DFT results

second intermediate in the aqueous cleavage of the Ge-O bond of Ge(GeH3)(OH)2-OGeH3 (a cluster model of germanium's native oxide) by HF, 3 further explicit waters, etchant at 1 mol/L, associative path; at this point: adduct by ωB97M-V/SMD//B3LYP-D4 → Wiberg bond index of the Ge–O bond to the leaving group 0.68, IAO charge on the central Ge atom 1.36 e, IAO atomic charge on the departing O atom -0.89 e, Wiberg bond index of the newly formed Ge–F bond 0.38
amorphous Ga-Zn oxide (Ga:Zn = 1:5), Zn atom (bonded to 5 O; 4.00 Å from the defect) at an O vacancy (charge +2; the missing O was bonded to 1 Ga and 2 Zn; nearest metals Ga at 2.4 Å, Zn at 2.7 Å, Zn at 2.7 Å, Zn at 2.7 Å and Zn at 2.8 Å) by DFT-r2SCAN (remark: not checked against measurements; a learned potential made the glass; without the cell's charged background, about 0.2 eV higher per unit of positive charge; with the core hole its sign may differ) → Zn 1s binding energy shift in the initial-state approximation, relative to the Zn mean in the pristine film 0.14 eV, initial-state Zn 1s core-level binding energy shift relative to the same atom in the defect-free structure 0.09 eV
CH₃CH₂CH₃_ads on iridium (100) by r²SCAN+rVV10//rev-vdW-DF2 (remark: the same calculation in rev-vdW-DF2 missed its lab check on binding energies) → harmonic Gibbs free energy of adsorption at 10 Pa and 200 °C 0.49 eV, harmonic Gibbs free energy of adsorption at 10 Pa and 300 °C 0.71 eV, harmonic Gibbs free energy of adsorption at 10 Pa and 400 °C 0.92 eV
Ir_i in a-SiOCN:H (11% H), ground-state site in each structural model, averaged over models by HSE06 on r²SCAN geometries (remark: not checked against measurements; the glass is a bond-switching model) → double donor level (2+/1+) above Ev 0.45 eV, donor level (1+/0) above Ev 1.90 eV, acceptor ionization energy (0/1-) 3.21 eV
symmetric tilt Σ3 (112)[11̄0] grain boundary in CsCl-type NiAl, uniaxial strain along the GB normal at 0 K with no lateral strain, 44-site bicrystal supercell, shortest dimension 4.0 Å, 13 Å between GBs, E_cut = 450 eV, zero strain at the clean bicrystal length, positive in tension by DFT-r2SCAN → normal stress under 0% tensile strain -0.3 GPa, normal stress under 3% tensile strain 7.6 GPa, normal stress under 6% tensile strain 14.0 GPa, normal stress under 9% tensile strain 19.1 GPa, normal stress under 12% tensile strain 22.7 GPa, normal stress under 15% tensile strain 25.0 GPa
(Be, Sn)-codoped AlN in the rocksalt structure (25% and 25% of cation sites, respectively), stress-free, Al₂₄Be₁₂Sn₁₂N₄₈ SQS supercell, one configuration by DFT-PBEsol (remark: not checked against measurements) → lattice parameter a 4.219 Å
bixbyite In2O3 in Ia-3, Mg on In's site next to Si on In's site, charge +1, spin 1/2, on the In site with 6 O at a mean 2.18 Å and the In site with 6 O at a mean 2.19 Å, about C1 symmetry, nucleus: In with 6 O at 2.13 to 2.34 Å, 2.13 Å from the atom with the most spin by DFT-HSE06 (remark: a lower, rearranged state exists; the isotropic part lacks core polarization) → indium-115 isotropic HFC constant -126 MHz, b(¹¹⁵In) (A∥ = a + 2b) -2.80 MHz
amorphous Ga-Zn oxide (Ga:Zn = 1:2), O atom (neighbours Ga at 1.83 Å (which has 4 O), Ga at 1.99 Å (5 O), Zn at 2.05 Å (4 O), Zn at 2.43 Å (5 O)), defect-free, quenched sample 6 by DFT-r2SCAN (remark: not checked against measurements; a learned potential made the glass) → O 1s binding energy shift in the initial-state approximation, relative to the O mean in the pristine film -0.14 eV
bare 4H polytype SiC(112̄0), etch step Cl2(g) → 2 Cl (each on 1 Si) (Cl2 breaking its Cl-Cl bond), 1.07 nm² surface cell by RPBE//r²SCAN+rVV10 (remark: not checked against measurements; a spin crossing wasn't calculated; the path was followed in a higher electronic state; the saddle may be that of another motion) → activation energy Ea, referenced to the adsorbed state 0.05 eV, saddle-point energy relative to the separated reactants -0.13 eV, activation energy of the reverse reaction 3.03 eV
amorphous phase of In-Ga-Zn-O with 2:3:1 cation stoichiometry, O atom (bonded to 1 In and 2 Ga; 2.33 Å from the defect) at interstitial H (charge -1; as a hydroxyl; nearest metals Zn at 2.3 Å, Ga at 2.5 Å, In at 2.7 Å, In at 3.0 Å and Ga at 3.1 Å) by DFT-r2SCAN (remark: such values missed their lab check; a learned potential made the glass; it may ionize in a larger cell; metals trap two of the electrons, and in HSE06 such forms are almost never as stable as charge +1; includes a lasting rearrangement of the glass) → ¹⁷O quadrupolar coupling constant C_Q 5.43 MHz, EFG tensor asymmetry 0.40
Ge dangling bond backed by two Si and one Ge near the interface of SiO₂ on relaxed Si₀.₅Ge₀.₅(001), 0.5 Å into the Si0.5Ge0.5 from interface 2, total charge 0, reaction: Ge• + H2 → Ge-H + H by LC-ωPBE (remark: one path at one site in one model; the same calculation in HSE06 missed its lab check) → E(separated products) − E(separated reactants) 1.09 eV
a single Al adatom at a B step (with a triangular microfacet) of Zn(0001) by r²SCAN+rVV10 (remark: this method missed its lab check on barriers; the adatom is metastable, as it's lower once it enters or rearranges the surface; probably depends on the cell's size) → activation energy for adatom hopping on the upper terrace 0.099 eV, Ehrlich–Schwoebel barrier for exchange (step-descent saddle energy minus terrace saddle energy) -0.082 eV
initially bare amorphous InGaZnO₄ surface modified by 3.4 added HF per nm², recoil ejection of InF from the surface, E_recoil = 13.99 eV applied to InF as a whole along the outward surface normal, 4 In-O surface bonds, In 1.92 Å below the topmost atom, 1.16 nm² cell, 0 K, single trajectory, desorbing fragment = kicked atoms and any ligands dragged along, minus those lost by r²SCAN molecular dynamics (remark: a learned potential made the glass) → restoring force on the departing fragment at 119.8 fs 2.51 eV/Å, restoring force on the departing fragment at 157.3 fs -1.24 eV/Å, restoring force on the departing fragment at 196.3 fs 0.89 eV/Å
Pd(111) + 1.0 Br nm⁻² (terrace), etch step *PdBr + *Br → PdBr2(g) (the Pd is an adatom, and takes Br from the terrace), 1.05 nm² surface cell by r²SCAN+rVV10 (remark: r2SCAN+rVV10's magnetism here may be an artefact; the saddle may be that of another motion) → palladium-bromine distance in the transition-state geometry, for the bond that forms 3.68 Å, Pd-Br distance at the transition state, a bond that the reaction breaks, shorter of two 2.58 Å, r‡(Pd-Br), longer of two cleaved bonds 2.59 Å, lower bound on the imaginary frequency of the transition state 26 cm⁻¹
GaAlAs₂:Be (P-4m2, [Be] = 3.4×10²⁰ cm⁻³, 3.12% of Ga sites), neutral dopants arranged periodically in an ordered alloy, fixed undoped r2SCAN cell, without spin-orbit interaction by DFT-r2SCAN (remark: not checked against measurements) → Γ-valley offset from the conduction band edge in the undoped material 0.074 eV, change with doping in the energy of the zone-centre valley relative to the conduction band edge -0.004 eV, Ec(0.94 of Γ→M) − E_CBM in the undoped host 0.304 eV, change on doping of the conduction-band valley energy at 0.94 from Γ to M relative to EC -0.008 eV
amorphous phase of In-Ga-Zn-O with 2:1:3 cation stoichiometry, O atom (bonded to 1 In, 1 Ga and 2 Zn at 1.89 to 2.17 Å), defect-free, melt-quenched sample 6 by LAK on r²SCAN geometries (remark: such values missed their lab check; a learned potential made the glass) → ¹⁷O quadrupolar coupling constant C_Q 1.69 MHz
ordered Hf₀.₅Zr₀.₅O₂ in Pc, F_O–Y_Zr complex, polar orthorhombic phase, Hf and Zr in alternate (001) planes, charge -1, spin 1/2, on the O site with 1 Hf and 2 Zr at a mean 2.11 Å, about C1 symmetry, nucleus: Y with 7 O at 2.14 to 3.05 Å and 1 F at 2.34 Å, part of the defect, 4.01 Å from the atom with the most spin by r²SCAN on HSE06 geometries (remark: this charge is never the stable one) → local spin population from Voronoi analysis 0.001 electrons
amorphous Ga-Zn oxide (Ga:Zn = 1:1), O atom (bonded to 1 Ga and 2 Zn; 3.49 Å from the defect) at an O vacancy (charge 0; the missing O was bonded to 4 Zn; nearest metals Zn at 1.8 Å, Zn at 1.8 Å, Zn at 1.9 Å, Zn at 3.0 Å and Ga at 3.3 Å) by HSE06 on r²SCAN geometries (remark: such values missed their lab check; a learned potential made the glass) → ¹⁷O quadrupolar coupling constant C_Q 4.10 MHz
RuSi in Pm3̄m, uniaxial deformation normal to the (110) planes, Poisson effect suppressed by DFT-PBEsol (remark: past the first instability in r2SCAN) → true tensile stress at 27% strain 37.7 GPa, true tensile stress at 30% strain 36.5 GPa
Sb_1 on clean GaN(101̄0) by HSE06//r²SCAN+rVV10 (remark: the same calculation in r2SCAN+rVV10 missed its lab check on barriers; assumes that the spin changes freely along the path) → minimum activation energy for surface diffusion by hopping 0.997 eV, hopping diffusion barrier along the second easiest direction 1.817 eV
reaction TiCpCl3* → TiCpCl2* + Cl* on Al-terminated γ-TiAl(110) precovered with 5.8 C2H5 per nm², surface cell area 1.37 nm² by rev-vdW-DF2 (remark: this method missed its lab check on clean surfaces' barriers; the surface itself rearranges; the layer rearranges into a higher form than its reference, and a lower one may exist; may include a further rebuilding of the surface; a lower path, on which other bonds change too, may exist) → forward barrier Ea,fwd, referenced to the adsorbed reactant 1.74 eV, apparent activation energy relative to the gas-phase reactant 1.16 eV
Ti in P63/mmc, Pd migration by the interstitial mechanism by RPBE on r²SCAN geometries (remark: not checked against measurements; a lower path may be missing; activation energies built on it missed their lab check) → activation energy for migration within the (001) plane 0.33 eV, upper bound on the barrier to 3D long-range migration, Em 0.35 eV
reaction NiO(tmeda)* → Ni(tmeda)* + O* on Ni(111), tmeda: tetramethylethylenediamine by RPBE//rev-vdW-DF2 (remark: the saddle has no imaginary mode on a rigid slab) → forward barrier Ea,fwd, referenced to the adsorbed reactant 0.02 eV
ZnTe, P_Te, defect charge -1, concentration 1e20 cm⁻³, carrier-phonon scattering not included by r²SCAN + T-matrix and Boltzmann transport (remark: this method missed its lab check on dopants that give free carriers) → phonon thermal conductivity at 300 K with the defect's mass mismatch but unchanged force constants 15.4 W/(m·K)